Crystal; Symmetry; Method; ρ_calc [g/cm³]; Average nearest-neighbor distance ⟨dNN⟩ [angstrom]; Cell length a [angstrom]; c-axis length [angstrom]; Average nearest-neighbor distance at the 2-coordinate Li site [angstrom]
InLiO; P4222; DFT-r2SCAN; 4.601; 1.954; 6.361; 4.915; 1.804